Q: What does transition-state theory on optB88-vdW//r2SCAN+rVV10 give for the reaction O-H* + MoCl5 → O-MoCl4* + HCl at a full inhibitor layer of benzotriazole (bound by benzotriazole + OH* → C6H4N3* + H2O; 2.1 per nm²), less one molecule per cell, on OH-terminated amorphous SiO2 (4.1 OH nm⁻²) (10 Pa gas pressure, 1.45 nm² cell) (remark: not checked against measurements; one patch of a glass that a learned potential made; the reference layer relaxed to a lower form; the slab has a lower form; with estimated vibrations)?
A: The log10 of the net rate per site in s⁻¹, ignoring competing reactions (250 °C) is 2.3, the log10 of the net rate per site in s⁻¹, ignoring competing reactions (400 °C) is 1.5 and the log10 of the net rate per site in s⁻¹, ignoring competing reactions (550 °C) is 1.1.

Q: What does transition-state theory on r2SCAN+rVV10 give for the reaction N-H* + PCl3 → N-PCl2* + HCl on a-Si3N4 with an areal density of 4.3 per nm² for NH2 and 4.3 per nm² for NH (10 Pa gas pressure, 1.16 nm² cell) (remark: this method missed its lab check on sticking probabilities; its edge-sharing tetrahedra may be unusually reactive; one patch of a glass that a learned potential made; the adsorbed by-product has given its proton to another atom; the adsorbed molecule has a nearly broken bond; the slab has a lower form)?
A: The log10 of the net rate per site in s⁻¹, ignoring competing reactions (150 °C) is 4.2, the log10 of the net rate per site in s⁻¹, ignoring competing reactions (250 °C) is 3.6, the log10 of the net rate per site in s⁻¹, ignoring competing reactions (350 °C) is 3.1 and the log10 of the net rate per site in s⁻¹, ignoring competing reactions (450 °C) is 2.6.